Calculations on dicarbonyl(cyclopentadienyl)(ethyl)ruthenium adsorbed on a full inhibitor layer of acetic acid (bound by AcOH → C2H3O2* + ½ H2; 5.6 per nm²) on bare TiN(100) slab (1.78 nm² supercell) with rev-vdW-DF2//r²SCAN+rVV10 (remark: not checked against measurements) yield a molecular adsorption energy (negative if bound) of -0.36 eV.

Calculations on the reaction Hf(NMe2)4 → Hf(NMe2)3* + NMe2* (Hf(NMe2)4 = tetrakis(dimethylamido)hafnium) at a full inhibitor layer of (dimethylamino)trimethylsilane (bound by SiMe3(NMe2) + H* → SiC3H9* + C2H7N; 3.1 per nm²) on OH-terminated monoclinic HfO₂(1̄11) (2.3 terminal and 2.3 bridging OH nm⁻²) (1.31 nm² supercell) with rev-vdW-DF2//r²SCAN+rVV10 (remark: not checked against measurements; from a constrained structure, not a true saddle) yield a transition-state energy (relative to the separated reactants) of 4.28 eV, an activation barrier (from the adsorbed state) of 4.86 eV and a shift of the transition-state energy by the inhibitor (inhibited less uninhibited surface, each at its best site) of 5.95 eV.

With optB88-vdW//r²SCAN+rVV10, we obtain for (tert-butylimido)tris(dimethylamido)tantalum adsorbed on a full inhibitor layer of aniline (bound by aniline → C6H6N* + ½ H2; 2.7 per nm²), less one molecule per cell, on bare W(110) slab (1.48 nm² supercell) (remark: not checked against measurements; its electronic state is in doubt) a molecular adsorption energy (negative if bound) of -1.31 eV.

With ωB97M-V//r²SCAN+rVV10, we obtain for the reaction C6H15Si* + H2O → C6H16OSi + H* at a full inhibitor layer of butyl(dimethylamino)dimethylsilane (bound by SiMe2(nBu)(NMe2) + H* → SiC6H15* + C2H7N; 2.1 per nm²) on amorphous SiO₂ surface with an OH density of 4.1 nm⁻² (1.45 nm² supercell) (remark: r2SCAN+rVV10 missed its lab check on layers' densities and losses; a higher saddle may lie on the way; one patch of a glass that a learned potential made; the slab has a lower form) an activation barrier (from the adsorbed state) of 1.43 eV and a transition-state energy (relative to the separated reactants) of 0.95 eV.